1. CaF2 (Fm-3m): PET-OMAD-S (machine-learned potential) polycrystalline longitudinal sound velocity 6.570 km s⁻¹, polycrystalline transverse sound velocity 3.651 km s⁻¹, elastic-constant Debye temperature T_D 511.4 K [experimental value: longitudinal speed of sound = 6.679 km/s (295.5 K, Hill average of single-crystal constants), transverse speed of sound = 3.664 km/s (fluorite, 298 K, Hill average of single-crystal constants, pulse ultrasonic), Debye temperature = 474 K (from Debye-type fit to thermal expansion)]
2. SrTiO3 (R3m, #160): rigid-ion Morse (force field) (remark: doubtful: the cell is unstable against strain in DFT) polycrystalline longitudinal sound velocity 7.680 km s⁻¹, polycrystalline transverse sound velocity 4.373 km s⁻¹, elastic-constant Debye temperature T_D 630.8 K [experimental value: SrTiO3 (Pm-3m): Debye temperature = 433 K (oxygen-deficient, n-type); SrTiO3 (perovskite structure, Pm-3m): longitudinal speed of sound = 8.03 km/s (polycrystal); SrTiO3 (perovskite, Pm-3m): transverse speed of sound = 4.778 km/s (298 K, Hill average of single-crystal elastic constants, ultrasonic pulse)]
3. Ga4N3P (P-43m, #215), fixed Al4N3P cell: PBEsol polycrystalline longitudinal sound velocity 7.119 km s⁻¹, polycrystalline transverse sound velocity 3.729 km s⁻¹, elastic-constant Debye temperature T_D 533.5 K
4. cubic perovskite CaSnO3 (Pm-3m, #221): MACE-MPA-0 (machine-learned potential) polycrystalline longitudinal sound velocity 7.149 km s⁻¹, polycrystalline transverse sound velocity 4.035 km s⁻¹, elastic-constant Debye temperature T_D 561.8 K [experimental value: CaSnO3 (orthorhombic, Pnma): longitudinal speed of sound = 6.97 km/s (polycrystal), transverse speed of sound = 4.02 km/s (polycrystal)]
5. NaBi2 (Fd-3m, #227): SevenNet-0 (machine-learned potential) polycrystalline longitudinal sound velocity 2.137 km s⁻¹, polycrystalline transverse sound velocity 0.797 km s⁻¹, elastic-constant Debye temperature T_D 82.63 K
6. Al3P2As (Imm2, #44): PBEsol+D3 polycrystalline longitudinal sound velocity 7.010 km s⁻¹, polycrystalline transverse sound velocity 3.894 km s⁻¹, elastic-constant Debye temperature T_D 466.4 K
7. Au: PET-OMat-S (machine-learned potential) polycrystalline longitudinal sound velocity 2.722 km s⁻¹, polycrystalline transverse sound velocity 0.389 km s⁻¹, elastic-constant Debye temperature T_D 50.62 K [experimental value: longitudinal speed of sound = 3280 m/s (fcc, 293 K), transverse speed of sound = 1.2 km/s (approximate), Debye temperature = 164 K (calorimetric)]
8. double perovskite Ba2YBiO6 (Fm-3m): PET-OMAD-S (machine-learned potential) polycrystalline longitudinal sound velocity 5.505 km s⁻¹, polycrystalline transverse sound velocity 3.129 km s⁻¹, elastic-constant Debye temperature T_D 413.2 K